Cl-Si(100)(2×1) with one Si-Cl bond on each dimer atom, one impact of a neutral 25 eV Cl atom, normal incidence, impact parameter 1.91 Å to Si (1.2 Å below the top) and 0.14 Å to another Si (2.5 Å below the top), slab at 0 K, at the instant of peak force on the projectile | PBEsol on r2SCAN geometries (remark: not checked against measurements; one trajectory, not a mean) | potential energy V (zero for the slab at rest with the projectile far away) 10.22 eV